Simulation summary

Task: estimate the HSE06 result for YNiGe₂ in No. 63 (biaxially strained by +3% in the (010) plane).
Answer: theoretical bandgap 0.00 eV